At the DD-r2SCAN level, interstitial N (N_i) in β-gallium oxide (net magnetization 1 μB (q = 0), 0 μB (q = -1), metastable geometry for q = 0) shows a mass-weighted displacement ΔQ between the charge states (0/-1) of 2.77 amu^½ Å and a largest displacement of an atom between the charge states (0/-1) of 0.21 Å. According to HISS, interstitial vanadium in silicon (total magnetization (μB): 3 for q = +2, 4 for q = +1) (remark: this level is far from its measurements) has a mass-weighted displacement ΔQ between the charge states (+2/+1) of 0.37 amu^½ Å and a largest displacement of an atom between the charge states (+2/+1) of 0.02 Å. At the HSE06 level, an N vacancy near the interface of Si3N4 on the polar faces of GaN (3.3 Å into the GaN from interface 2, the N face, (000-1), of GaN against Si3N4, at a site bonded to 4 Ga) (remark: one site in one model; this method missed its lab check) shows a mass-weighted displacement ΔQ between the charge states (+3/+1) of 7.3 amu^½ Å. According to HISS, a silicon–nitrogen divacancy (V_Si–V_N) in beta-silicon nitride (on N bonded to 3 Si at 1.73 Å on average, magnetization 1 μB per cell at charge -2 and 0 μB per cell at charge -3) (remark: one charge is never the lowest (negative U)) has a mass-weighted displacement ΔQ between the charge states (-2/-3) of 1.31 amu^½ Å and a largest displacement of an atom between the charge states (-2/-3) of 0.14 Å. At the HSE06 level, substitutional Ag on the Si site (Ag_Si) in 4H-silicon carbide (h configuration on the Si sublattice, M(q = -1) = 2 μ_B, M(q = -2) = 1 μ_B) (remark: the spin is unsure) shows a mass-weighted displacement ΔQ between the charge states (-1/-2) of 0.75 amu^½ Å and a largest displacement of an atom between the charge states (-1/-2) of 0.04 Å. At the HISS level, substitutional Fe on the Ga site (Fe_Ga) in gallium nitride (total magnetization (μB): 5 for q = 0, 4 for q = -1) (remark: this level is far from its measurements) shows a mass-weighted displacement ΔQ between the charge states (0/-1) of 0.91 amu^½ Å and a largest displacement of an atom between the charge states (0/-1) of 0.09 Å. According to DD-r2SCAN, substitutional Sb on the Si site (Sb_Si) in α-quartz silica (net magnetization 1 μB (q = 0), 0 μB (q = -1), metastable geometry for q = 0) has a mass-weighted displacement ΔQ between the charge states (0/-1) of 4.06 amu^½ Å and a largest displacement of an atom between the charge states (0/-1) of 0.26 Å. At the DD-r2SCAN level, substitutional N on the O site (N_O) in monoclinic hafnium oxide (space group P2_1/c) (oxygen site having 3 hafnium neighbours, mean distance 2.08 Å, excess of spin-up over spin-down worth 0 μB at charge +3 and 1 μB at charge +2, charge +3 relaxed to a metastable form) (remark: one charge is never the lowest (negative U); a lower electronic state was found) shows a mass-weighted displacement ΔQ between the charge states (+3/+2) of 2.93 amu^½ Å and a largest displacement of an atom between the charge states (+3/+2) of 0.24 Å. At the HSE06 level, an O vacancy near the interface of HfO2/SiO2 on the Si(110) substrate (0.9 Å deep in amorphous HfO2 from its first interface with SiO2, interface 2, site bonded to 3 Hf) (remark: one site in one model; a metastable level; a lower structure may be missing; this method missed its lab check; includes rebonding) shows a mass-weighted displacement ΔQ between the charge states (+2/+1) of 24.3 amu^½ Å. At the HSE06 level, an O vacancy near the interface of amorphous ZrO2 on amorphous Al2O3 (4.1 Å into the amorphous ZrO2 from interface 2, at a site bonded to 3 Zr) (remark: one site in one model; the glass itself may hold the carrier; not converged with the cell's size; a lower structure may be missing; this method missed its lab check; includes rebonding) shows a mass-weighted displacement ΔQ between the charge states (+2/0) of 18.2 amu^½ Å. At the HSE06 level, interstitial H near the interface of amorphous HfO2 on amorphous SiO2 (0.8 Å into the amorphous SiO2 from interface 1, bonded to 1 O at charge +1, bonded to 1 Hf at charge -1) (remark: one site in one model; includes a wider rearrangement of the stack; not converged with the cell's size; this method missed its lab check; includes rebonding) shows a mass-weighted displacement ΔQ between the charge states (+1/-1) of 22.8 amu^½ Å. At the DD-r2SCAN level, the vacancy (V_Ge) in germanium (total magnetization (μB): 2 for q = -2, 1 for q = -3) (remark: the spin is unsure) shows a mass-weighted displacement ΔQ between the charge states (-2/-3) of 2.09 amu^½ Å and a largest displacement of an atom between the charge states (-2/-3) of 0.08 Å. At the HSE06 level, extra O atom at an interstitial site near the amorphous Al2O3/amorphous InGaZnO4 interface (2.3 Å deep in the amorphous InGaZnO4 measured from interface #1, number of bonds: 2 to O for charge +2 e, 2 to Ga and 1 to Zn for charge -2 e) (remark: one site in one model; the glass itself may hold the carrier; includes a wider rearrangement of the stack; the defect moves or rebonds away from this site; not converged with the cell's size; this method missed its lab check; includes rebonding) shows a mass-weighted displacement ΔQ between the charge states (0/-2) of 10.2 amu^½ Å. At the HISS level, substitutional Cd on the Al site (Cd_Al) in aluminum nitride (total magnetization (μB): 2 for q = +1, 1 for q = 0) shows a mass-weighted displacement ΔQ between the charge states (+1/0) of 1.34 amu^½ Å and a largest displacement of an atom between the charge states (+1/0) of 0.10 Å. At the HSE06 level, an In vacancy complexed with substitutional Li on the Zn site (V_In–Li_Zn) in IGZO (space group P2/m) (cations ordered, In site, first shell of 6 O with mean distance 2.19 Å, m_tot = 2 μB at q = -2 and 1 μB at q = -3) (remark: one charge is never the lowest (negative U); the pair isn't bound at some charges) shows a mass-weighted displacement ΔQ between the charge states (-2/-3) of 2.96 amu^½ Å and a largest displacement of an atom between the charge states (-2/-3) of 0.18 Å. At the DD-r2SCAN level, Ga on C's site in C (space group Fd-3m) (net spin 2 μB at charge +1 and 1 μB at charge 0) shows a mass-weighted displacement ΔQ between the charge states (+1/0) of 0.57 amu^½ Å and a largest displacement of an atom between the charge states (+1/0) of 0.05 Å. According to DD-r2SCAN, substitutional Ag on the Ti site (Ag_Ti) in rutile (titanium dioxide) (total magnetization (μB): 0 for q = +1, 1 for q = 0) (remark: the same atoms are lower as another defect; depends on the cell's size) has a mass-weighted displacement ΔQ between the charge states (+1/0) of 1.57 amu^½ Å and a largest displacement of an atom between the charge states (+1/0) of 0.12 Å. At the r²SCAN level, substitutional Ti on the Ga site (Ti_Ga) in gallium arsenide (total magnetization (μB): 1 for q = 0, 2 for q = -1) (remark: one charge would lose its carrier to a band) shows a mass-weighted displacement ΔQ between the charge states (0/-1) of 1.16 amu^½ Å and a largest displacement of an atom between the charge states (0/-1) of 0.03 Å. According to HSE06, an O vacancy near the interface of SiO2 on the polar faces of GaN (4.8 Å into the amorphous SiO2 from interface 2, the N face, (000-1), of GaN against SiO2, at a site bonded to 2 Si) (remark: one site in one model; a nearby site is lower; a lower state of another sort isn't counted; this method missed its lab check; includes rebonding) has a mass-weighted displacement ΔQ between the charge states (+2/0) of 13.2 amu^½ Å. At the HISS level, substitutional Mn on the Hf site (Mn_Hf) in ordered Hf0.5Zr0.5O2 (space group Pc) (total magnetization (μB): 2 for q = +1, 3 for q = 0) (remark: the spin is unsure; may be a broken-symmetry spin state) shows a mass-weighted displacement ΔQ between the charge states (+1/0) of 3.35 amu^½ Å and a largest displacement of an atom between the charge states (+1/0) of 0.19 Å. At the DD-r2SCAN level, S on O's site in MgO (space group Fm-3m) (net spin 0 μB at charge +4 and 1 μB at charge +3) (remark: one charge is never the lowest (negative U); an unsure charge correction) shows a mass-weighted displacement ΔQ between the charge states (+4/+3) of 7.61 amu^½ Å and a largest displacement of an atom between the charge states (+4/+3) of 0.99 Å. At the HISS level, a B vacancy (V_B) in cubic boron arsenide (space group F-43m) (total magnetization (μB): 2 for q = -1, 1 for q = -2) (remark: the spin is unsure) shows a mass-weighted displacement ΔQ between the charge states (-1/-2) of 2.11 amu^½ Å and a largest displacement of an atom between the charge states (-1/-2) of 0.11 Å.